Calculated properties

The (101) face of Ta-W-Mn compound Ta3WMn2 in P4/mmm, #123 (11.7 Å film) was studied in LDA, where its electronic DOS in a window of about ±0.2 eV centered on the Fermi energy equals 0.799 states/eV per atom and its spin polarisation in the vicinity of the Fermi level equals -2.75 %.
Ca substituting for Na in K2NaInBr4 in P2/m (1 in 4) was studied in r2SCAN, where its cell parameter a equals 7.691 Å, its b-axis length equals 4.565 Å, its lattice parameter c equals 8.349 Å, its average nearest-neighbor distance at the 6-coordinate dopant site equals 2.944 Å and its ΔV_atom/V_atom equals 1.256 %.
Within HSE06, the point defect Cd(Zr) in rock-salt zirconium monocarbide (25% Cd) is found to have an electronic DOS in a window of about ±0.4 eV centered on the Fermi energy of 0.241 states/eV per atom.
The neutral point defect H(i) in Mo-Ir-Pt-Al compound Mo12Ir2PtAl in Pmm2, #25 (32-atom cell) was studied in r2SCAN, where its electronic DOS in a window of about ±0.4 eV centered on the Fermi energy equals 0.802 states/eV per atom.
Within MS1, a (10-10) surface slab of Sc-Ru-Pt compound Sc3RuPt2 (about 12 Å thick ({211} on the underlying cubic axes)) is found to have an electronic DOS in a window of about ±0.2 eV centered on the Fermi energy of 0.501 states/eV per atom.
A (110) surface slab of Y-Ni-Zn compound Y2NiZn (about 10 Å thick, with Sc for the outermost Y) was studied in HSE12, where its computed band gap equals 0.00 eV.
Within MACE-MPA-0 (machine-learned potential), the neutral point defect V(Zr) in Sc-Zr-Sn compound Sc3ZrSn2 in P-4m2, #115 (24-atom cell, from the pure elements) is found to have a formation enthalpy of 1.12 eV.
Within r2SCAN, Pd6BC in P312, #149 is found to have a crystallographic density D_x of 10.37 g/cc, an average distance from each atom to its closest neighbor of 2.069 Å, a cell parameter a of 5.055 Å, a lattice parameter c of 4.784 Å, an average distance d_avg from B to the 6 nearest atoms of 2.099 Å and an average distance d_avg from C to the 6 nearest atoms of 2.065 Å.
The (10-10) face of Pt-Pd-Cu compound Pt3Pd2Cu in P-3m1, #164 (7.1 Å film) was studied in EAM (force field), where its γ_surf equals 2.27 J m⁻².
the rubidium lithium mercury fluoride RbLiHgF6 in P312, #149 was studied in LDA, where its electronic DOS in a window of about ±0.4 eV centered on the Fermi energy equals 0.606 states/eV per atom.
the iron bismuth tin oxide FeBi2SnO6 in P21/c, #14 was studied in PBEsol, where its magnetic moment per atom equals 0.40 μB/atom.
Within MS1, the neutral point defect V(Co) (next to 2 Co and 10 Ir) in Ir-Co compound Ir5Co3 in Cmmm, #65 (32-atom cell) is found to have an electronic DOS in a window of about ±0.4 eV centered on the Fermi energy of 1.107 states/eV per atom, a spin polarisation in the vicinity of the Fermi level of 10.29 %, a total magnetization of the cell of 21.57 μ_B and a maximum atom-resolved spin moment of 1.908 μ_B.
The (010) face of cadmium zinc telluride CdZn2Te3 in Imm2, #44 (6.6 Å film) was studied in HSE06, where its average distance from each atom to its closest neighbor equals 2.649 Å, its slab thickness between the outermost nuclei equals 4.939 Å and its shortest interatomic distance d_min equals 2.609 Å.
The (001) face of Ba-Pt-Al compound BaPtAl2 in Cmcm, #63 (11.0 Å film) was studied in HSE12s, where its computed band gap equals 0.00 eV.
ZnCd2S2Te in P3m1, #156 was studied in PET-OMat-S (machine-learned potential), where its compression modulus equals 49 GPa.
The point defect Ca(Zn) (site 2 of 2) in 4H-zinc(II) sulfide in P63mc, #186 (1 in 16) was studied in PBEsol, where its ΔE_sub equals -1.42 eV.
The (100) face of V-Mo compound V10Mo in C2/m, #12 (10.6 Å film) was studied in PBEsol+DMFT, where its largest persistent d-electron local moment in the paramagnet equals 0.642 μ_B, its maximum short-time (τ = 0) d-shell moment equals 2.127 μ_B and its quasiparticle mass enhancement equals 1.407.
The (010) face of Mg-Ni-In compound MgNiIn in Pnma, #62 (4.3 Å film) was studied in PBEsol (remark: doubtful), where its electronic DOS in a window of about ±0.2 eV centered on the Fermi energy equals 0.390 states/eV per atom.
the Ti-In-Sn compound Ti12InSn3 in Pmmm, #47 was studied in PBEsol, where its electronic DOS in a window of about ±0.4 eV centered on the Fermi energy equals 1.480 states/eV per atom.
Within v2-sregTM, the potassium iron aluminum hydride KFeAlH6 in C2, #5 is found to have a conduction-band effective mass of 1.46 mₑ.
The point defect Lu(In) (site 1 of 3) in Pt-In compound Pt3In2 in P63/mmc, #194 (1 in 16) was studied in r2SCAN, where its electronic DOS in a window of about ±0.4 eV centered on the Fermi energy equals 0.207 states/eV per atom.
The neutral point defect V(Ag) (site 3 of 4) in gold silver antimonide Au4Ag7Sb in C2/m, #12 (36-atom cell, from the pure elements) was studied in PBEsol, where its formation enthalpy equals 0.38 eV.
Within optB88-vdW, a (110) surface slab of Hf-Rh-Zn compound Hf2RhZn (about 9 Å thick) is found to have a work function Φ of 4.48 eV.
Within r2SCAN+D3(BJ)-ATM, the neutral point defect O(i) in Zn5Cd2S5Se2 in R3m, #160 (42-atom cell) is found to have a computed widest gap in the density of states around E_F of 1.772 eV and a computed highest occupied to lowest unoccupied eigenvalue gap of 1.772 eV.
Within LDA, In6TeSeF14 in Cm, #8 (remark: doubtful) is found to have a harmonic average of the effective mass of holes over crystal directions of 3.006 mₑ.
HfSbSe4 in C2/m, #12 was studied in r2SCAN+D3(BJ), where its cell parameter a equals 14.08 Å, its b-axis length equals 3.774 Å, its lattice parameter c equals 6.754 Å, its crystallographic density D_x equals 6.489 g/cc, its average distance from each atom to its closest neighbor equals 2.691 Å and its lattice angle β of the conventional cell equals 118.5 °.
A neutral Si-on-Sb antisite in Zr6SiSb2 in P31m (27-atom cell) was studied in HSE06 (remark: doubtful: the average over energy may be far from the value at the Fermi level itself, and can even change the other way), where its electronic DOS in a window of about ±0.4 eV centered on the Fermi energy equals 0.303 states/eV per atom.
the copper indium gallium selenide CuInGa4Se8 in P-42m, #111 was studied in optB88-vdW, where its computed widest gap in the density of states around E_F equals 0.353 eV and its computed highest occupied to lowest unoccupied eigenvalue gap equals 0.353 eV.
GaAlSSe2 in Cc, #9 was studied in WC (remark: doubtful: it includes the strain energy of another functional's geometry), where its mixing energy relative to Ga2SSe2 and Al2SSe2 in the Imm2 structure equals 2.899 meV/atom.
The neutral point defect In(La) in lanthanum indium oxide LaInO in P4/nmm, #129 (24-atom cell, from the pure elements) was studied in PBEsol, where its formation enthalpy equals 4.19 eV.
Within r2SCAN, the point defect Pd(Pt) in barium platinum phosphide BaPtP2 in P2/m, #10 (1 in 8) is found to have a cell parameter a of 4.573 Å, a b-axis length of 3.928 Å, a lattice parameter c of 5.278 Å, an average nearest-neighbor distance at the 4-coordinate dopant site of 2.412 Å and a ΔV_atom/V_atom of -0.099 %.
NiMn5Pd2Pt4Fe4 in P2/m, #10 was studied in PBEsol (remark: not the ground state), where its magnetic moment per atom equals 1.85 μB/atom.